Au4Sn2Bi3 (space group C2/m) | r2SCAN+rVV10 | heat of formation: -0.02 eV/atom
V3SbO9 (space group Cc) | r2SCAN | heat of formation: -2.27 eV/atom
C15H13ClI2N2O3 (space group P-1) | r2SCAN+rVV10 | heat of formation: -0.14 eV/atom
CuMgGe2O6 (space group C2/c) | r2SCAN | heat of formation: -1.84 eV/atom